Computed values

low-density amorphous SiO2, one Kr atom, at one cell's bottleneck, in a ring of 10 Si and 10 O atoms, centred 2.87 Å from the nearest atom of the undisturbed glass, closest contact Kr to O 3.01 Å
functional: PBE0-D3(BJ) on r2SCAN+rVV10 geometries
remark: not checked against measurements; the glass is a bond-switching model
gas permeation barrier, taken as the maximum insertion energy along the easiest path through the glass with respect to the free gas: 0.02 eV
activation energy for diffusion, from the most stable site to the top of the easiest path through the glass: 0.32 eV